r²SCAN+rVV10 gives a neutral vacancy on the N sublattice (site 6 of 8) in In4GaAl3N8 [No. 8] (32-atom host supercell) (remark: doubtful) a net spin magnetic moment per cell of 0.250 Bohr magnetons and a maximum spin magnetic moment on a single atom of 0.028 Bohr magnetons.

DFT (PBEsol) predicts that a neutral vacancy on the Al sublattice (site 2 of 4) in InAl2P3 [No. 156] (48-atom host supercell) (remark: doubtful: the moment doesn't fit the electron count, so bands are partly filled on this k-mesh) has a net spin magnetic moment per cell of 1.663 Bohr magnetons and a maximum spin magnetic moment on a single atom of 0.273 Bohr magnetons.

HSE06+D3(BJ) predicts that an As substitutional on S (site 2 of 3) in WVS3Se [No. 44] (1 in every 12 substituted) has a net spin magnetic moment per cell of 4.774 Bohr magnetons and a maximum spin magnetic moment on a single atom of 1.331 Bohr magnetons.

DFT (PBEsol) predicts that a K substitutional on Ca (site 1 of 2) in calcium orthovanadate [No. 12] (16.7% K doping) has a net spin magnetic moment per cell of 1 Bohr magnetons and a maximum spin magnetic moment on a single atom of 0.148 Bohr magnetons.

DFT (PBEsol) gives Sb substituting for Se in CaSeO3 [P21/c] (1 in 8) a net spin magnetic moment per cell of 1 Bohr magnetons and a maximum spin magnetic moment on a single atom of 0.151 Bohr magnetons.

DFT (PBEsol) gives Y substituting for Ca in CaSO4 [P6422] (1 in 6) a net spin magnetic moment per cell of 0.938 Bohr magnetons and a maximum spin magnetic moment on a single atom of 0.293 Bohr magnetons.

DFT (PBEsol) gives a neutral interstitial Li atom in aluminium vanadate [No. 13] (24-atom host supercell) a net spin magnetic moment per cell of 1 Bohr magnetons and a maximum spin magnetic moment on a single atom of 0.269 Bohr magnetons.

SCAN+rVV10 gives a Bi substitutional on Pb in Mg2PbMnO6 [No. 146] (1 in every 4 substituted) a net spin magnetic moment per cell of 11 Bohr magnetons and a maximum spin magnetic moment on a single atom of 2.749 Bohr magnetons.

vdW-DF2 gives a Sn substitutional on Cr in lanthanum chromite [No. 167] (1 in every 8 substituted) (remark: doubtful: the moment doesn't fit the electron count, so bands are partly filled on this k-mesh) a net spin magnetic moment per cell of 3.338 Bohr magnetons and a maximum spin magnetic moment on a single atom of 2.649 Bohr magnetons.

DFT-LDA predicts that a neutral vacancy on the Ti sublattice in TiMnO4 [No. 13] (24-atom host supercell) (remark: not the ground state) has a net spin magnetic moment per cell of 8 Bohr magnetons and a maximum spin magnetic moment on a single atom of 2.147 Bohr magnetons.

BEEF-vdW gives a Si substitutional on P in RbAlPH [No. 186] (1 in every 18 substituted) a net spin magnetic moment per cell of 1.003 Bohr magnetons and a maximum spin magnetic moment on a single atom of 0.221 Bohr magnetons.

r²SCAN+rVV10 predicts that a B substitutional on S (site 2 of 3) in pentavanadium octasulfide [No. 12] (1 in every 16 substituted) (remark: doubtful: the moment doesn't fit the electron count, so bands are partly filled on this k-mesh) has a net spin magnetic moment per cell of 14.79 Bohr magnetons and a maximum spin magnetic moment on a single atom of 1.925 Bohr magnetons.

r2SCAN meta-GGA gives Mo substituting for Ta in Ta2O5 [Cmmm] (8.33% Mo) a net spin magnetic moment per cell of 1 Bohr magnetons.

DFT (PBEsol) predicts that Ru substituting for Ge in In2Ge2O7 [Fd-3m] (1 in 8) has a net spin magnetic moment per cell of 2 Bohr magnetons.

DFT-LDA predicts that a neutral vacancy on the F sublattice in YBiO2F2 [No. 115] (24-atom host supercell) (remark: doubtful: the moment doesn't fit the electron count, so bands are partly filled on this k-mesh) has a net spin magnetic moment per cell of 0.550 Bohr magnetons and a maximum spin magnetic moment on a single atom of 0.057 Bohr magnetons.

HSEsol gives a Gd substitutional on Ta (site 2 of 2) in 4Hb-tantalum disulfide (6.25% Gd doping) (remark: doubtful: the cells may be in different spin or electronic states, so their differences needn't come from the stated change) a net spin magnetic moment per cell of 8.76 Bohr magnetons.